First-principles data

Calculations on Ca₂CdZnO₄ (Cm) with MACE-MPA-0 (machine-learned potential) (remark: without LO-TO splitting) yield a top optical phonon of 495 cm⁻¹.